Simulation summary

Q: What does DFT-r2SCAN give for GdCoAl (R-3m) (remark: the magnetic order is undecided)?
A: The magnetic moment per atom is 2.0 μB per atom.
When GdCoAl (C14, P63/mmc) is measured, the saturation moment per atom is 2.33 μB.

Task: estimate the DFT-PBE result for Li$_3$CeAl$_6$ (P6/mmm, hexagonal).
Answer: density ρ 2.80 g cm⁻³, energy above the convex hull of competing phases 150 meV per atom, cohesive energy (E$_{coh}$) 3.10 eV per atom and density of states at the Fermi level 1.01 per eV per atom

Task: estimate the DFT-r2SCAN result for Li$_8$Fe$_3$N$_6$ (P$\bar{4}$m2, tetragonal).
Answer: formation enthalpy -0.4 eV per atom

Q: What does r²SCAN+U give for MnB$_2$O$_4$ (C222$_1$, orthorhombic)?
A: The density ρ is 3.93 g cm⁻³.

Q: What does DFT-HSE06 give for scheelite-type potassium metaperiodate?
A: The calculated minimum direct band gap is 4.45 eV.

Q: What does DFT-r2SCAN give for Zr$_4$FeAl$_2$ (Cmmm, orthorhombic)?
A: The formation enthalpy is -0.3 eV per atom.

Task: estimate the DFT-r2SCAN result for KAg$_2$SiTe$_4$ (I$\bar{4}$2m, tetragonal).
Answer: density ρ 5.24 g cm⁻³, energy above the convex hull of competing phases 24 meV per atom, cohesive energy (E$_{coh}$) 2.89 eV per atom and density of states at the Fermi level 0.45 per eV per atom

Q: What does DFT-PBE give for Nd$_2$FeOs$_3$B$_4$ (C2, monoclinic) (remark: 4f moments left out)?
A: The site magnetic moment (max.) is 0.31 Bohr magnetons, the net magnetization is 0.02 T, the abs((N_↑ − N_↓)/(N_↑ + N_↓)) at E$_F$ is 22 % and the energy of the lowest non-ferromagnetic order relative to the ferromagnetic state is 0.0 meV per magnetic atom.

Q: What does DFT-HSE06 give for BaNiF6 (R-3m)?
A: The calculated E$_{gap}$ is 4.1 eV.

Task: estimate the DFT-r2SCAN result for Y$_2$Mg$_3$Ni$_2$ (Cmmm, orthorhombic).
Answer: magnetic moment per atom 0.0 μB per atom

Task: estimate the DFT-PBE result for FeNi2Pt (I-4m2).
Answer: site magnetic moment (max.) 2.98 Bohr magnetons, net magnetization 1.06 T, abs((N_↑ − N_↓)/(N_↑ + N_↓)) at E$_F$ 67 % and energy of the lowest non-ferromagnetic order relative to the ferromagnetic state 40 meV per magnetic atom

Task: estimate the DFT-r2SCAN result for TiCuZn$_2$ (Fm$\bar{3}$m, cubic).
Answer: formation enthalpy -0.1 eV per atom

Q: What does DFT-PBE give for KTiMnH$_7$ (C2/m, monoclinic)?
A: The atomic volume is 9 Å^3/atom.

Task: estimate the r²SCAN+U result for LuFe$_4$Hf$_3$O$_{12}$ (Cmcm, orthorhombic).
Answer: site magnetic moment (max.) 3.93 Bohr magnetons, net magnetization 0.00 T and energy of the lowest non-ferromagnetic order relative to the ferromagnetic state -27 meV per magnetic atom

Task: estimate the r²SCAN+rVV10 result for EuCN$_2$ (europium(II) carbodiimide) (I4/mcm, tetragonal).
Answer: density ρ 6.06 g cm⁻³, cohesive energy (E$_{coh}$) 5.90 eV per atom and density of states at the Fermi level 0.20 per eV per atom

Q: What does DFT-HSE06 give for BaMg$_4$SiAs$_2$ (P4/mmm, tetragonal)?
A: The calculated E$_{gap}$ is 0.8 eV.

Q: What does r²SCAN+rVV10 give for Li$_2$NiO$_2$ (P$\bar{3}$m1, trigonal)?
A: The site magnetic moment (max.) is 1.63 Bohr magnetons, the net magnetization is 0.00 T and the energy of the lowest non-ferromagnetic order relative to the ferromagnetic state is -1.4 meV per magnetic atom.

Task: estimate the DFT-PBE result for HfVSi (I4/mmm, tetragonal).
Answer: density ρ 8.88 g cm⁻³, energy above the convex hull of competing phases 18 meV per atom, cohesive energy (E$_{coh}$) 6.16 eV per atom and density of states at the Fermi level 0.50 per eV per atom

Task: estimate the r²SCAN+rVV10 result for CsGeBr$_2$Cl (Cm, monoclinic).
Answer: density ρ 3.95 g cm⁻³, energy above the convex hull of competing phases -5 meV per atom and cohesive energy (E$_{coh}$) 3.17 eV per atom

Q: What does DFT-HSE06 give for cubic caesium potassium antimonide?
A: The calculated E$_{gap}$ is 1.6 eV.
As measured, CsK2Sb (Fm-3m) has a band gap of 1.0 eV (cubic, AlCu2Mn type, p-type).

Task: estimate the DFT-r2SCAN result for half-Heusler TiCoSn.
Answer: formation enthalpy -0.3 eV per atom

Task: estimate the DFT-PBE result for PbIBr (lead bromoiodide) (I4/m, tetragonal).
Answer: density ρ 4.67 g cm⁻³, energy above the convex hull of competing phases 7 meV per atom and cohesive energy (E$_{coh}$) 2.68 eV per atom

Q: What does r²SCAN+rVV10 give for Zr$_2$TaTe$_2$ (I4/mmm, tetragonal)?
A: The atomic volume is 24 Å^3/atom.

Task: estimate the DFT-PBE result for BaCrI$_4$ (I4/mcm, tetragonal).
Answer: atomic volume 42 Å^3/atom